| crystal | space group | case | theory | remark | result |
|---|---|---|---|---|---|
| amorphous Al2O3 with 7.2 F per nm² | - | surface Al atom (bonded to F and 4 O, and to N of the adsorbate; 1.7 Å below the adsorbate-free surface's top heavy atom) beside intact adsorbed N2H4, coverage 0.90 per nm² | r²SCAN ΔSCF on r²SCAN+rVV10 geometries | its lab check passed, but had no case like this; one small patch, and a learned potential made the glass; the surface is metastable, as it has a lower form | core-level Al 2p3/2 binding-energy shift (relative to the substrate's own line) 0.51 eV; initial-state part of the Al 2p3/2 shift (relative to the substrate's own line) 0.38 eV; final-state (screening) part of the Al 2p3/2 shift (relative to the substrate's own line) 0.13 eV |
| bare C54-TiSi2(001) | - | C atom (bonded to H and 2 C; 3.0 Å above the adsorbate-free surface's top heavy atom) of intact adsorbed pyridine, coverage 0.64 per nm² | RPBE ΔSCF on r²SCAN+rVV10 geometries | not checked against measurements; the thin slab distorts; the surface is metastable, as it has a lower form | core-level C 1s binding-energy shift (relative to C bonded to H and 2 C in gaseous pyridine, 1.39 and 1.39 Å from its heavy neighbours, after adding the adsorbate-free surface's work function) -2.97 eV |
| amorphous HfO2 bearing 6.7 OH groups per square nanometer | - | surface Hf atom (bonded to 6 O, and to N of the adsorbate; 3.2 Å below the adsorbate-free surface's top heavy atom) beside intact adsorbed pyridine, coverage 0.84 per nm² | r²SCAN on r²SCAN+rVV10 geometries | one small patch, and a learned potential made the glass | Bader charge of Hf (ground state) 2.62 e; Bader charge of Hf (with the core hole, counting its charge) 2.76 e |
| β-Ga2O3 (C2/m) with F on 2.78% of the O sites (1.6×10²¹ cm⁻³) | - | periodic array of neutral dopants, site beside 3 Ga (1 of them tetrahedral), at the undoped r2SCAN lattice, site symmetry m, no spin-orbit coupling | HSE06 on r²SCAN geometries | not checked against measurements; another form is close in energy, and other methods may prefer it | band velocity relative to the undoped band's (corrected for the array's band folding, at the Fermi surface) 1.03; spectral weight kept by the unfolded band (at the Fermi surface) 97 %; share of the band on F (at the Fermi surface) 1.2 %; share of the band on the replaced atom before doping (at the Fermi surface) 1.5 % |
| second intermediate in the aqueous cleavage of the Si-N bond of Si(NHSiH3)(OSiH3)(OH)-NHSiH3 (a cluster model of silicon oxynitride) by OH⁻ | - | 3 further explicit waters, etchant at 1 mol/L, associative path; at this point: adduct | ωB97M-V/SMD//B3LYP-D4 | - | Si-N Wiberg bond order (bond to the leaving group) 0.34; intrinsic atomic orbital charge on the central Si 1.79 e; intrinsic atomic orbital charge on the leaving N -0.94 e |
| substitutional fluorine impurity (F_O) in amorphous In-Ga-Zn-O of composition In:Ga:Zn = 5:1:3 | - | at an O site originally bonded to Ga at 1.85 Å, Zn at 1.94 Å, Zn at 1.95 Å | HISS | a learned potential made the glass; not checked against measurements; one site in one model | transition level below conduction band (+1/-1) -0.30 eV |
| perovskite SrTiO3 with 1 Na for Sr and 1 F for O in 8 formula units | - | lowest arrangement found, stress-free, space group Cm, pseudocubic axes a ≤ b ≤ c, single domain at 0 K and fixed strain | r²SCAN+rVV10 with PBEsol's Born charges and ε∞ | this method missed its lab check; seems to include a switch that may be irreversible; the cell is polar, so this may be a frozen ferroelectric's response; omits the quantum motion that keeps real SrTiO3 non-polar | permittivity between fields of ±1 MV/cm (along c) 189; polarization induced by 1 MV/cm (along c, in the stiffer sense) 8.53 μC/cm²; energy density stored at 1 MV/cm (along c, in the stiffer sense) 3.45 J/cm³; polarization induced by 1 MV/cm (along c, in the softer sense) 24.85 μC/cm²; energy density stored at 1 MV/cm (along c, in the softer sense) 4.21 J/cm³ |
| AlMe2Cl adsorbed on 4H-SiC(000-1), with one H on each top C atom | - | coverage 1.02 per nm², intact | rev-vdW-DF2//r²SCAN+rVV10 | not checked against measurements | adsorption energy (against half a free [AlMe2Cl]2 molecule) 0.22 eV |
| wz-GaN:Mg,Ge with 16.7% Mg and 16.7% Ge as percentages of all cation sites | - | stress-free, one quasi-random Ga32Mg8Ge8N48 cell | DFT (PBEsol) | not checked against measurements | lattice constant a 3.204 Å; lattice constant c 5.197 Å |
| InGaZnO4 quenched into the amorphous state at 270 K ps⁻¹ | - | In atom (bonded to 6 O at 2.08 to 2.53 Å), defect-free, quenched sample 2 | LAK on r²SCAN geometries | such values missed their lab check, which had only other elements; a learned potential made the glass | quadrupole coupling C_Q of ¹¹⁵In -227 MHz |
| SiBrN(CH3)2* → SiN(CH3)2* + Br* on the Si-terminated tetragonal WSi2(112) surface | - | - | optB88-vdW//rev-vdW-DF2 | not checked against measurements | reaction energy (each species adsorbed separately) -0.15 eV |
| scandium-doped zinc blende GaN, 37.5 at.% on the cation sublattice | - | stress-free, one quasi-random Ga30Sc18N48 cell | r²SCAN+rVV10 | - | volume per cation site 24.82 Å³ |
| aqueous cleavage of the Si-F bond of SiF3-F by HO2⁻ (keeping its O-O bond) | - | 3 further explicit waters, etchant at 1 mol/L, associative path | ωB97M-V/SMD//B3LYP-D4 | this method missed its lab check; no saddle was found, so a constrained structure stands in for it | electronic energy of the first transition state relative to the separated reactants (Si-O forms) -19.2 kJ/mol |
| β-Si3N4(0001) with 6.0 NH2/nm² and 6.0 NH/nm² | - | band of the antisymmetric C-H stretch of CH3 bonded to N (the higher in wavenumber of 2 such; one mode per cell) at the reacting site after the step N-H* + Hf(NEtMe)4 → N-Hf(NEtMe)3* + HNEtMe, 1.5 nm² cell | rev-vdW-DF2 | the product may have lower forms | mean length of the stretching bonds 1.103 Å |
| Br/NiAl(110) with 1.1 Br atoms nm⁻² adsorbed on the originally clean surface | - | 0.92 nm² cell | r²SCAN+rVV10 | - | mean Bader charge (added Br bonded to 1 Al and 2 Ni) -0.62 e; mean Br-Ni bond length (added Br bonded to 1 Al and 2 Ni) 2.539 Å; mean Br-Al bond length (added Br bonded to 1 Al and 2 Ni) 2.538 Å |
| N_O defect in a-In-Ga-O (In/Ga = 2/1) | - | - | hybrid DFT (HSE06) | a learned potential made the glass; not checked against measurements, and a related check on crystals missed; a single hole may be bound too weakly | standard deviation over sites of the effective correlation energy U 0.62 eV |
| Ir(111) surface with a 1/4 ML (2×2) oxygen overlayer in fcc hollow sites | - | Si atom (bonded to 2 H and 2 Cl) of intact adsorbed SiH2Cl2, coverage 0.98 per nm² | RPBE ΔSCF on r²SCAN+rVV10 geometries | not checked against measurements; at best metastable, as a reacted form is lower | core-level Si 2p3/2 binding-energy shift (relative to Si bonded to 2 H and 2 Cl in gaseous SiH2Cl2, after adding the adsorbate-free surface's work function) -1.68 eV |
| amorphous In-Ga oxide (In:Ga = 1:1) | - | Ga atom (neighbours O at 1.87, 1.88, 1.97 and 2.16 Å; nearest metal Ga at 2.64 Å; 1.68 Å from the defect) with the most spin in its sphere at an O vacancy (charge +1; the missing O was bonded to 1 In and 2 Ga; nearest metals Ga at 1.7 Å, Ga at 2.0 Å, In at 2.3 Å, In at 3.5 Å and In at 3.5 Å) | HSE06 on r²SCAN geometries | not checked against measurements; a learned potential made the glass; this method's Ga and In couplings were 30 to 70% too small in two measured radicals; the isotropic part lacks core polarization; this form is never the stable one in HSE06 | isotropic ⁶⁹Ga hyperfine coupling 1488 MHz; principal ⁶⁹Ga hyperfine value (smallest in size) 1436 MHz; principal ⁶⁹Ga hyperfine value (middle in size) 1437 MHz; principal ⁶⁹Ga hyperfine value (largest in size) 1592 MHz |
| OH-containing amorphous SiO2 (OH/Si molar ratio 1/6, cell composition Si36O75H6) | - | one CO molecule, at one cell's bottleneck, centred 2.33 Å from the nearest atom of the undisturbed glass, closest contact C to O 2.58 Å | PBE0-D3(BJ) on r²SCAN+rVV10 geometries | not checked against measurements; the glass is a bond-switching model; what the saddle joins is unconfirmed | barrier to permeation (highest point of the easiest path through the glass, relative to the free gas) 0.34 eV; barrier to diffusion (highest point of the easiest path through the glass, relative to the lowest site) 0.68 eV |
| amorphous In-Ga-Zn-O (In:Ga:Zn = 2:1:2) | - | O atom (bonded to 1 In and 3 Zn; 3.88 Å from the defect) at interstitial H (charge +1; as a hydroxyl; nearest metals Ga at 2.3 Å, Ga at 2.5 Å, Zn at 2.7 Å, Ga at 3.3 Å and In at 3.3 Å) | HSE06 on r²SCAN geometries | such values missed their lab check; a learned potential made the glass; includes a lasting rearrangement of the glass | quadrupole coupling C_Q of ¹⁷O -1.69 MHz |
| gaseous SbCl5 | - | name: antimony pentachloride | ωB97M-V without VV10//ωB97X-D3(BJ) | - | dipole moment 0.00 D |
| amorphous In-Ga-Zn oxide (In:Ga:Zn = 3:1:2) | - | O atom (bonded to 1 In, 2 Ga and 1 Zn; 2.96 Å from the defect) at interstitial H (charge +1; as a hydroxyl; nearest metals Zn at 2.3 Å, Zn at 2.3 Å, Zn at 2.5 Å, In at 2.6 Å and In at 2.7 Å) | DFT (r2SCAN) | such values missed their lab check; a learned potential made the glass | quadrupole coupling C_Q of ¹⁷O 1.80 MHz; field-gradient asymmetry η 0.52 |
| ScAl3 | Pm-3m | randomly distributed C interstitials, 2.9 per 100 lattice sites, atoms at rest, averaged over directions | LDA + Kubo-Greenwood on PBEsol geometries | not checked against measurements | residual resistivity 30.6 μΩ cm; residual resistivity per defect concentration 11 μΩ cm per % of sites |
| oxygen vacancy near the a-SiO2/a-InGaZnO4 interface | - | 1.3 Å into the amorphous InGaZnO4 from interface 1, at a site bonded to 1 Ga + 2 In | HISS | one site in one model; not converged with the cell's size; a lower structure may be missing; the same calculation in HSE06 missed its lab check | effective correlation energy U (charge +1) -1.37 eV |